Computed values

Compound, Symmetry, Case, Method, Remark, Result
Ba₄LaO₁₂Sn₃, #229, "Bi_Sn, 1 in every 6 substituted", DFT (PBEsol), -, average DOS within approximately ±0.4 eV of the Fermi level 0.542 states/eV per atom
infinite-layer CuO₂Sr, -, "Al_Cu, Al doping level: 25%", HSE06 hybrid DFT, "doubtful: the average over energy may be far from the value at the Fermi level itself, and can even change the other way", average DOS within approximately ±0.4 eV of the Fermi level 0.022 states/eV per atom
La₂NiPt₃Si₄, #115, -, r2SCAN+SOC, -, average DOS within approximately ±0.4 eV of the Fermi level 0.510 states/eV per atom
Ti3Pt2PdZnIn2, Amm2, "neutral Pt vacancy, 27-atom cell", r2SCAN meta-GGA, -, average DOS within approximately ±0.4 eV of the Fermi level 0.721 states/eV per atom
AgRu₅Sc₆, #71, -, vdW-DF2, -, average DOS within approximately ±0.4 eV of the Fermi level 0.569 states/eV per atom
Al₆CoRh₂Ru₃, #12, "Ag_Ru (site 1 of 2), 1 in every 6 substituted", DFT (PBEsol), -, average DOS within approximately ±0.4 eV of the Fermi level 0.268 states/eV per atom
Ge₃Sc₅, #193, -, OFR2, -, average DOS within approximately ±0.4 eV of the Fermi level 0.618 states/eV per atom
Pd₂Te₃, #166, "neutral Pdᵢ, 35-atom simulation cell", HSE06 hybrid DFT, -, average DOS within approximately ±0.4 eV of the Fermi level 0.450 states/eV per atom
AgAlCuMn, #216, -, DFT-LDA, doubtful, average DOS within approximately ±0.4 eV of the Fermi level 0.378 states/eV per atom; degree of spin polarisation around E_F -21.74 %
Al₃Ga₂, #166, -, HSE06 hybrid DFT, -, average DOS within approximately ±0.4 eV of the Fermi level 0.322 states/eV per atom
CGe₃Lu₅, #193, "neutral V_C, 36-atom simulation cell", HSE06 hybrid DFT, -, average DOS within approximately ±0.4 eV of the Fermi level 0.213 states/eV per atom
GeMo₂Si₇W₂, #99, "neutral V_Ge, 48-atom simulation cell", HSE06 hybrid DFT, -, average DOS within approximately ±0.4 eV of the Fermi level 0.201 states/eV per atom